## monoclinic BaCoMnOSe₂ [P2₁/m]
DFT-r2SCAN results
mass density: 5.09 g/cm³
energy relative to competing phases: 18 meV per atom
cohesive energy E_c: 4.53 eV atom⁻¹